crystal & system & theory & remark & result \\
\hline
amorphous HfO2 with 6.7 OH per nm² & tris(cyclopentadienyl)lanthanum adsorbed on a full inhibitor layer of butanethiol (bound by BuSH + OH* → C4H9S* + H2O; 3.3 per nm²), 1.19 nm² cell, gas at 10 Pa & transition-state theory on rev-vdW-DF2//r2SCAN+rVV10 & not checked against measurements; one patch of a glass that a learned potential made; with estimated vibrations & lg θeq for molecular adsorption at 250 °C, with no reactions considered -5.8 \\
clean tungsten (110) surface & tetrakis(dimethylamido)hafnium adsorbed on a full inhibitor layer of (dimethylamino)dimethyl(3,3,3-trifluoropropyl)silane (bound by SiMe2(C2H4CF3)(NMe2) → SiC6H13NF3* + CH3*; 1.3 per nm²), 1.48 nm² slab cell, gas phase at 10 Pa & transition-state theory on rev-vdW-DF2//r2SCAN+rVV10 & not checked against measurements; the inhibitors move aside, over an unknown barrier; with estimated vibrations & lg θeq for molecular adsorption at 250 °C, with no reactions considered -6.9 \\
amorphous SiO2 with 4.1 OH/nm² & SiH2I2 adsorbed on a full inhibitor layer of (dimethylamino)trimethylsilane (bound by SiMe3(NMe2) + H* → SiC3H9* + C2H7N; 2.8 per nm²), less one molecule per cell,, 1.45 nm² slab cell, gas phase at 10 Pa & transition-state theory on rev-vdW-DF2//r2SCAN+rVV10 & not checked against measurements; one patch of a glass that a learned potential made; the slab has a lower form; with estimated vibrations & lg θeq for molecular adsorption at 400 °C, with no reactions considered -10.3 \\
clean (100) surface of TiN & MoO2Cl2 adsorbed on a full inhibitor layer of butanoic acid (bound by nPrCOOH → C4H7O2* + ½ H2; 5.6 per nm²), less one molecule per cell,, 1.78 nm² slab cell, gas phase at 10 Pa & transition-state theory on r2SCAN+rVV10 & not checked against measurements; it binds more strongly between the inhibitors; the adsorbed precursor is ionized, so this holds only at about one per cell; with estimated vibrations & lg θeq for molecular adsorption at 400 °C, with no reactions considered -7.4 \\